Simulation summary

1. ordered Sn0.5Si0.5O2 [Cmmm], +0.75% biaxial strain parallel to (001): PBE longest distance from Sn to its first shell of neighbours 2.124 Å, strain normal to the (001) plane -0.482 %